Simulation summary

With the study of a defect (r2SCAN, against HSE06's band edges), we obtain for an oxygen vacancy defect (Vac$_\text{O}$) in BaZnO$_2$ (barium zincate) in P3$_1$21 an E$_f$(V_O) at E$_F$ = E$_{VBM}$ + E$_g$/2 in the O-poor limit of 0.94 eV.

Calculations on YNiGe in Pnma with DFT (r2SCAN) yield a mean atomic volume of 17.6 Å³ per atom.

With hybrid DFT (HSE06), we obtain for Ba3 O9 Y4 in R3 an E$_f$ of -3.29 eV/atom.

Calculations on the O4 Pb1 Si1 (3 1 2) surface in I4$_1$/amd with DFT (r2SCAN) yield a specific surface energy of 0.86 J/m^2.

Calculations on Ag1 Au2 Li1 O6 Ti2 in C2/m with DFT (r2SCAN) (remark: no self-trapped carrier was found) yield an energy gain on self-trapping of an excess electron of 0.00 eV.

Calculations on Sr2Nb7O10 in I4/mmm with DFT (r2SCAN) yield a total magnetic moment per atom of 0.00 μ_B/atom.

Calculations on Ca2 O5 W1 in P2$_1$/c with DFT (r2SCAN) yield a mean atomic volume of 12.8 Å³ per atom.

With DFT (r2SCAN), we obtain for BaSr4Ni in C2/c an E$_f$ of 0.03 eV/atom.

Calculations on tetragonal strontium stannate in I4/mcm with derived from HSE06, and from the study of doping limits (r2SCAN, against HSE06's band edges) yield a separation of the n-type and p-type Fermi-level pinning energies of 3.41 eV.

Calculations on Cu3 Ga1 Pt4 in I4/mmm with DFT (r2SCAN) yield a shear modulus of elasticity of 69 GPa and a Young's modulus of 187 GPa.

With the study of a defect (r2SCAN, against HSE06's band edges), we obtain for a calcium substitutional on lanthanum (Ca$_\text{La}$) in La$_2$O$_2$Te (lanthanum oxytelluride) in I4/mmm an E$_{form}$ (mid-gap Fermi level, growth conditions favoring the defect) of -0.53 eV.

With DFT (r2SCAN), we obtain for Mg4 Pt9 Rh3 in Pm$\bar{3}$m a shear modulus of elasticity of 89 GPa and a Young's modulus of 232 GPa.

Calculations on tetragonal inverse spinel magnesium orthostannate with DFT (r2SCAN) yield an E$_f$ of -2.51 eV/atom.

Calculations on B5 S3 Se2 in R$\bar{3}$m with r2SCAN+rVV10 yield an E$_f$ of -0.35 eV/atom.

With r2SCAN+rVV10, we obtain for Al1 Se4 V2 in P2$_1$/m an interlayer slip barrier per unit area of 1.27 meV/Å² and a sliding energy barrier (higher value if there are two interlayer gaps) of 1.27 meV/Å².

Calculations on the (02-21) surface of CuTaO3 in R-3c with r2SCAN+rVV10 yield a specific surface energy of 1.17 J/m^2.

With DFT (r2SCAN), we obtain for a boron interstitial defect (B$_\text{i}$) in Al2 Ca2 Ir1 Pd7 in Pmmm an E$_{bind}$ (single B interstitial) of 3.10 eV, a volume occupied by a single inserted B atom of 6.6 Å^3 and a B-induced change in net cell magnetic moment (one atom added) of 2.02 μB.

With DFT (r2SCAN), we obtain for Ir3 La1 O6 in C2/m a mean atomic volume of 13.7 Å³ per atom.

Calculations on Ga1 In1 O12 W3 in P2$_1$3 with DFT-PBEsol yield a calculated E$_{gap}$ of 4.31 eV.

Calculations on the Ga6 Na4 Pd7 (1 1 0) surface in Im$\bar{3}$m with DFT (r2SCAN) yield a specific surface energy of 0.93 J/m^2.

With DFT (r2SCAN), we obtain for Co2NiGe3 in Cmmm an E$_f$ of -0.10 eV/atom.

With DFT (r2SCAN), we obtain for Eu1 O28 P1 Si7 Y7 in P1 a compression modulus of 107 GPa.

With DD-RSH-CAM, we obtain for Al1 O6 Tm3 in Cmc2$_1$ (remark: 4f levels left out) a calculated lowest direct band-to-band transition energy minus band gap in DD-RSH-CAM of 0.13 eV.

With r2SCAN+rVV10, we obtain for O3 Pt1 Se1 in C2/m a total magnetic moment per atom of 0.00 μ_B/atom.